DFT results

Q: What does DFT-r2SCAN give for V2Be3B in P63/mmc?
A: The signed spin polarisation of the current (majority +, minority −) is 0.0 %.